{"compound": "monoclinic TbCl2F", "space_group": "C2/c", "method": "HSE06", "remark": "4f levels left out", "theoretical E_gap [eV]": 6.30}